crystal, case, method, remark, zero-point-corrected log10 of the reverse reaction rate in s⁻¹ at 125 °C, zero-point-corrected log10 of the reverse reaction rate in s⁻¹ at 400 °C
"threefold-coordinated Si atom bonded to two Si and one O, close to the interface of HfO2/SiO2 on Si(001)", "0.5 Å into the Si from interface 4, the lower (001) face of Si against SiO2, total charge +1, reaction: Si-H → bare Si + H in a nearby bond", r2SCAN + transition-state theory with a kT/h prefactor, one path at one site in one model; the same calculation in HSE06 missed its lab check, 2.5, 7.0